First-principles data

| compound | symmetry | case | theory | mean U_LR (r2SCAN) [eV] | r2SCAN linear-response inter-site V averaged over the ligands [eV] |
|---|---|---|---|---|---|
| V2Cr2Tl3RbCl12 | Pm, #6 | element: Cr | r2SCAN+U+V | 5.35 | 0.13 |
| potassium vanadium selenide K3VSe4 | Pnma, #62 | element: V | r2SCAN+U+V | 5.17 | 0.32 |
| lithium manganese nitride Li17MnN6 | Pmmm, #47 | element: Mn | r2SCAN+U+V | 6.40 | 0.69 |